bare TiN(100) surface, surface Ti atom (bonded to H and 5 N; 0.1 Å below the adsorbate-free surface's top heavy atom; one of 2 alike) beside intact adsorbed SiH3(NMe2), surface coverage 0.86 nm⁻²
functional: r2SCAN on r2SCAN+rVV10 geometries
Bader atomic charge q(Ti) in the electronic ground state: 1.82 e
Ti Bader charge (core-hole state, incl. hole charge): 1.44 e

V_O defect in the interface region of a-HfO2 on a-Al2O3, interface 1, depth 3.0 Å into a-HfO2, 3 hafnium neighbors
functional: TASK
remark: one site in one model; not converged with the cell's size; a lower structure may be missing; the same calculation in HSE06 missed its lab check
defect effective U parameter centered on charge state +1: -0.25 eV

amorphous In-Ga-Zn oxide (In:Ga:Zn = 4:1:1), O atom (bonded to 1 In, 2 Ga and 1 Zn at 1.89 to 2.44 Å), defect-free, quenched sample 6
functional: r2SCAN
remark: such values missed their lab check; a learned potential made the glass
¹⁷O quadrupole coupling C_Q (eQV_zz/h): 1.78 MHz
asymmetry parameter of the nuclear quadrupole interaction: 0.73

hexagonal La2O3 (space group P-3m1), Sr on La's site next to interstitial H, charge -1, spin 1/2, about Cs symmetry, nucleus: La with 7 O at 2.35 to 2.74 Å, 4.84 Å from the atom with the most spin, mean of 2 alike
functional: HSE06
remark: this charge is never the stable one
spin density integrated over the atom's Voronoi cell: 0.003 electrons
l = 1 component of the spin population in the atom's PAW sphere: 0.001 electrons
Nd↑ − Nd↓ in the atom's PAW sphere: 0.001 electrons
f-projected spin magnetization within the atom's PAW sphere: 0.001 electrons

SnO2 (P42/mnm) with Br on 1.04% of the O sites (5.7×10²⁰ cm⁻³), periodic array of neutral dopants, at the undoped r2SCAN lattice, site symmetry mm2, no spin-orbit coupling
functional: LAK on r2SCAN geometries
remark: the same calculation in HSE06 missed its lab check; another form is close in energy, and other methods may prefer it
computed host band gap change from the same number of free electrons alone (jellium countercharge, no dopant atoms): -0.001 eV
optical bandgap increase of the undoped host with as many excess electrons in a homogeneous neutralizing background: 0.991 eV
m*e,opt of the undoped host at matched carrier density with jellium compensation: 0.350 m_0
Drude plasma frequency of the pristine host with the same electron concentration and a uniform compensating background: 1.50 eV

commensurately grown Si0.5Ge0.5 on the (001) surface of silicon, Si atom (bonded to 4 Si at 2.35 to 2.63 Å; 2.1 Å from the defect's centre; 1.0 Å into the Si0.5Ge0.5 from the interface) at a Si vacancy (charge -2; 2.1 Å into the Si0.5Ge0.5 from the interface) in a stack
functional: HSE06 ΔSCF
remark: atoms' shifts narrowly missed their lab check; one small model of the interface; the frozen core made Si's shifts 12% too large in test molecules
Si 2p binding energy shift with respect to the same atom without the defect: -0.76 eV

CuAu-I ordered InGaAs2, Be_Ga–V_As center, In and Ga in alternate (001) planes (the real alloy is mostly random), charge +2, Cs symmetry, atom: the defect's Be, with 3 As as neighbours
functional: r2SCAN
ωE (stiffest axis, all other atoms clamped): 523 cm⁻¹
ν̃_E (intermediate-stiffness axis, all other atoms fixed): 508 cm⁻¹
single-atom vibrational frequency in the softest direction with all other atoms frozen: 296 cm⁻¹

reaction Ni(CH2CHCH2)Cp(g) + 21 O3(g) → Ni(s) + 8 CO2(g) + 21 O2(g) + 5 H2O(g)
functional: optB88-vdW//rev-vdW-DF2
remark: this method missed its lab check, putting depositions too far uphill
electronic energy of reaction: -73.55 eV
Gibbs reaction energy at 200 °C, all gases at 1 bar each: -81.30 eV
Gibbs reaction energy at 300 °C, all gases at 1 bar each: -83.01 eV
Gibbs reaction energy at 400 °C, all gases at 1 bar each: -84.67 eV

the reaction chd* → cyclo[CH2CHCHCHCHCH]* + H* on Rh(111) precovered with 1.9 (Cp) per nm², 1.57 nm² cell, chd: 1,3-cyclohexadiene
functional: optB88-vdW//rev-vdW-DF2
remark: the same calculation in rev-vdW-DF2 missed its lab check on clean surfaces' barriers; the clean surface's cell may differ in width; the clean surface's value is doubtful
transition-state energy relative to that on the clean surface, both referenced to the gas phase: 0.32 eV

amorphous Ga-Zn mixed oxide with a molar Ga-to-Zn ratio of 5:1, Ga atom (bonded to 4 O; 2.75 Å from the defect) (the lower in coupling of 2 such) at interstitial H (charge -1; as a hydroxyl; nearest metals Zn at 2.2 Å, Ga at 2.6 Å, Ga at 2.7 Å, Ga at 2.8 Å and Ga at 2.9 Å)
functional: HSE06 on r2SCAN geometries
remark: such values missed their lab check; a learned potential made the glass; metals trap two of the electrons; includes a lasting rearrangement of the glass
NQCC C_Q for Ga-71: -18.4 MHz

amorphous InGaZnO4 with 6.9 OH per nm², reaction O-H* + ZrCp(NMe2)3 → O-Zr(C5H5)(NMe2)2* + HNMe2 (first ligand exchange), 1.16 nm² cell
functional: RPBE//r2SCAN+rVV10
remark: r2SCAN+rVV10 missed its lab check on barriers; a barrierless path may exist; a higher saddle may lie on the way; one patch of a glass that a learned potential made
ΔE‡ relative to the adsorbed reactants: 0.52 eV
barrier height measured from the separated reactants: 0.81 eV
reverse barrier from the adsorbed products: 0.68 eV
overall activation energy (maximum energy increase from any state to any later state, including desorption): 0.81 eV

3C-SiC, Zn_Si, 3C polytype, charge -1, spin 1/2, about C3v symmetry, nucleus: Si with 4 C at 1.84 to 1.90 Å, 4.93 Å from the atom with the most spin, mean of 3 alike
functional: HSE06
spin density integrated over the atom's Voronoi cell: 0.007 electrons
l = 1 component of the spin population in the atom's PAW sphere: 0.003 electrons
Nd↑ − Nd↓ in the atom's PAW sphere: 0.003 electrons

inward diffusion of C at the W(100) surface, 1.2 C atoms/nm², from its most stable site on the surface to that up to 2.15 Å deep
functional: r2SCAN+rVV10 on rescaled rev-vdW-DF2 geometries
remark: the same calculation in rev-vdW-DF2 missed its lab check
overall energy barrier without zero-point correction: 2.78 eV

Si2N2O (space group Cmc21), Cr on Si's site, charge +1, spin 1/2, about C1 symmetry
functional: HSE06
total spin population on the Cr atoms: 1.12 electrons
total spin population on the N atoms: -0.17 electrons
total spin population on the O atoms: 0.01 electrons
total spin population on the Si atoms: 0.04 electrons

β-Si3N4 (space group P6_3/m), C_N–Mg_Si center, q = 0, S = 1/2, 3-fold coordinated N site with a mean Si–N distance of 1.73 Å, approximate C1 symmetry
functional: DD-PBE0 on HSE06 geometries
total spin population on the C atoms: 0.68 electrons
total spin population on the Mg atoms: 0.05 electrons
total spin population on the N atoms: 0.21 electrons
total spin population on the Si atoms: 0.05 electrons

single Nb atom on free-standing monolayer 1H-WS2 with one S of the top layer substituted by O
functional: HSE06+rVV10 on r2SCAN+rVV10 geometries
remark: the same calculation in r2SCAN+rVV10 missed its lab check
energy at the top of the pass-through barrier, relative to the atom far from the sheet: 0.32 eV
saddle-point energy for permeation through the sheet, relative to an adatom on the pristine sheet: 2.42 eV

a single Nb adatom on bare InP(110)
functional: r2SCAN+rVV10
dTS(ad–P), shortest, lowest-barrier hop: 2.48 Å
saddle-point height over the outermost atom of the clean surface, lowest-energy hopping path: -0.03 Å
Bader charge at the saddle point of the lowest-barrier hop: 0.96 e
magnitude of the Hirshfeld atomic spin population N↑ − N↓ of the adatom at the easiest hop's saddle point: 2.30 μB

cyclo[C(CH2CH3)(SiI)CHCHCHCH] adsorbed on Co/Si-terminated CoSi2(110)
functional: r2SCAN+rVV10//rev-vdW-DF2
remark: the same calculation in rev-vdW-DF2 missed its lab check
formation energy with CH4(g), SiH4(g), HI(g) and H2(g) as reference species: 5.29 eV

amorphous hydrogenated silicon carbide (a-SiC:H) containing 42 at.% hydrogen (Si40C44H60 model), reaction Si-Si + H2S → Si-SH + H-Si of one molecule with one Si-Si bond, typical-bond average, N = 3
functional: PBE0-D3(BJ) on r2SCAN+rVV10 geometries
remark: the same calculation in r2SCAN+rVV10 missed its lab check on reaction energies; the glass is a bond-switching model; many such bonds gave no path
reaction energy relative to the gas-phase molecule and the pristine glass (negative = exothermic): 0.71 eV

InAl7N8 (space group Cm), Re_Al, ordered alloy, Wyckoff position 4b, coordinated by 4 N at an average distance of 1.90 Å
functional: r2SCAN
distance between Re and its nearest neighbor N in the +1 charge state: 1.95 Å
displacement of Re from the lattice site in charge state +1: 0.23 Å
distance between Re and its nearest neighbor N in the 0 charge state: 2.02 Å
displacement of Re from the lattice site in charge state 0: 0.34 Å
distance between Re and its nearest neighbor N in the -1 charge state: 2.10 Å
displacement of Re from the lattice site in charge state -1: 0.24 Å

surface reaction CHCHCHCC(ads) + O(ads) → CCHCHCC(ads) + OH(ads) on Ir(100)
functional: harmonic transition-state theory on rev-vdW-DF2
remark: this method missed its lab check on barriers
log10 of the reverse rate constant in s⁻¹ at 300 °C, per site at unit coverages: 10.8

HfSiO4 (space group I41/amd), Si on Hf's site next to Y on Hf's site, charge 0, spin 1/2, about Cs symmetry, nucleus: Si with 4 O at 1.59 to 1.65 Å, 3.1 Å from the atom with the most spin
functional: r2SCAN on HSE06 geometries
remark: a lower, rearranged state exists; the isotropic part lacks core polarization
isotropic hyperfine constant a(²⁹Si): 3.92 MHz
²⁹Si dipolar hyperfine coupling T (A∥ = a_iso + 2T): -0.26 MHz

Si3N4/Al0.25Ga0.75N (polar faces), N atom (bonded to 1 N at 1.53 Å and 2 Si at 1.81 to 1.86 Å; 0.0 Å from the defect's centre; 3.4 Å into the amorphous Si3N4 from the interface at the N face (000-1) of Al0.25Ga0.75N) at an N dangling bond (backed by two Si) (charge +1; 3.4 Å into the amorphous Si3N4 from the interface at the N face (000-1) of Al0.25Ga0.75N) in a stack
functional: r2SCAN ΔSCF on HSE06 geometries
remark: atoms' shifts narrowly missed their lab check; one small model of the interface; the defect has rebonded away from its first site
N 1s binding energy shift with respect to the same atom without the defect: 1.51 eV

ZrHI3* + H* → ZrI3* + H2* step on Al-terminated ZrAl3(110) with the D0₂₃ structure
functional: rev-vdW-DF2
remark: this method missed its lab check; the saddle is only one stage's, and another may be higher; a lower path, on which other bonds change too, may exist; DFT didn't follow the whole path
activation energy relative to the separately adsorbed reactants: 1.13 eV

ferroelectric orthorhombic HfO2, N_O, O site in a shell of 4 Hf, mean radius 2.18 Å, charge states +7 and +6 with net moments of 0 μB and 1 μB respectively
functional: HISS
remark: it has rearranged away from the named sites; a lower electronic state was found; one charge is never the lowest (negative U); an unsure charge correction; a lower structure may be missing; such values missed their lab check
classical (Franck-Condon) emission energy for radiative electron capture at charge +7: 0.98 eV
vertical optical ionization energy, hole to the valence band, initial charge state +7: 5.99 eV

dissociation of adsorbed SiHCl3 into adsorbed SiHCl2 and Cl on CH2CHCH2-precovered Ni/Si-terminated NiSi(111) (1.7 CH2CHCH2/nm²), surface cell area 1.16 nm²
functional: optB88-vdW//rev-vdW-DF2
remark: the same calculation in rev-vdW-DF2 missed its lab check on clean surfaces' barriers; the saddle is mainly another motion than the bond's breaking
forward activation barrier from the adsorbed reactant: 0.29 eV
reverse activation energy relative to the separately adsorbed products: 1.76 eV
transition-state energy relative to that on the clean surface, both referenced to the gas phase: -0.54 eV

the Σ5 (210)[001] symmetric tilt grain boundary in L12 Al3Sc, pulled along its normal at 0 K with the lateral lattice held, 56-site bicrystal 4.1 Å across at its narrowest with boundaries 13 Å apart, 450 eV cutoff, strain counted from the clean bicrystal's length
functional: r2SCAN
Al–Al distance across the most strained bond at 0% strain: 2.60 Å
largest void radius at 0% strain (measured to the nearest nucleus): 2.3 Å

TaN (space group P-6m2), vacancy-assisted platinum migration, substitutional on the N site, paired with V_N
functional: PBEsol on r2SCAN geometries
remark: the same calculation in r2SCAN missed its lab check; an upper bound
activation energy for diffusion with a frozen-in vacancy concentration: 3.04 eV

the aqueous cleavage of the Sc-O bond of ScCl2(H2O)-OSc(OH)2(H2O) (a cluster model of Sc2O3) by HCl, 3 further explicit waters, etchant at 1 mol/L, its parts already together, an alternative to the lowest path found, a path on which the metal first binds the new group
functional: ωB97M-V/SMD//B3LYP-D4
remark: this method missed its lab check; the metal has fewer neighbors than in many solids, so may react far more easily than its film; the metal may hold too few waters; ωB97M-V's barriers on metals are below measured ones; forms with a further bridge, which can be much lower, were left out
largest free energy barrier at 25 °C measured from the reactants or any preceding minimum: 62.5 kJ/mol

(101) surface of rutile (P42/mnm) GeO2, with H2O at Δμ = -1.0 eV (relative to the free molecule, 0 K), most stable termination located
functional: r2SCAN+rVV10
remark: this method missed its lab check
surface energy per unit area: 1.08 J/m²

H adatom on Al/Co-terminated CoAl(110) at an initial Cl coverage of 7.7 nm⁻², surface cell area 0.91 nm²
functional: rev-vdW-DF2
net atoms-in-molecules (AIM) charge of the adsorbate: -0.45 e
adsorption-induced work function shift Δφ: 0.04 eV
highest unscaled harmonic adsorbate frequency ω_max: 1284 cm⁻¹

the aqueous cleavage of the Si-Si bond of SiH(OSiH3)(SiH3)-SiH3 (a cluster model of silicon's native oxide) by F⁻ with NH4⁺, 3 further explicit waters, etchant at 1 mol/L, its parts already together, associative path
functional: r2SCAN-D4/SMD//B3LYP-D4
remark: this method missed its lab check; the change with temperature is unreliable
log10(k_Eyring/s⁻¹) per bond at 80 °C with 1 mol/L pre-associated etchant: -0.5